First-principles data

PBEsol (partly with r²SCAN force constants) + T-matrix and Boltzmann transport run on 4H-silicon carbide, F replacing C, 4H, C(h) site, q = -1, F off-center, no phonon–carrier scattering, orientational average (remark: the same calculation in r2SCAN missed its lab check on dopants that give free carriers; the defect's scattering is probably a little low; rough, as it's largely extrapolated to long waves; from a small supercell, whose images affect the defect strongly) finished: lattice thermal conductivity (LTC) with 1 × 10^21 defects/cm^3 at T = 300 K = 55.7 W m-1 K-1